Computed values

Calculations on the point defect Si_Ge (9-fold site) in ScNi6Ge4 in No. 187 (site fraction 1/12) with r2SCAN yield a D(E) averaged from about 0.4 eV below to about 0.4 eV above EF of 0.487 states/eV per atom.